Simulation summary

Pd at the Σ5 (310)[001] symmetric tilt grain boundary in fcc Ir, substituting on the most open Ir site, one solute atom per 0.94 nm² | DFT-r2SCAN (remark: this method missed its lab check) | segregation energy from substitutional solution in bulk iridium (negative when the solute is bound): -0.62 eV